First-principles data

Al2CrHf6 (space group P-62m) by r²SCAN => states at Fermi level with spin-orbit coupling 0.77 per eV per atom, cohesive energy with spin-orbit coupling 5.38 eV/atom
CuTeF6 (space group C2/c) by r²SCAN shifted to the HSE06 gap => refractive index at 589 nm (at 30° from a) 1.79, refractive index at 589 nm (at 5° from b) 1.94, refractive index at 589 nm (at 34° from c) 1.96
Bi2YF11 (space group Ibam) by r²SCAN => nearest neighbours (Bi–F) 2.10 Å, nearest neighbours (Y–F) 2.27 Å
SnAl4Au3Ba2 (space group P-4m2) by r²SCAN => bulk modulus 69 GPa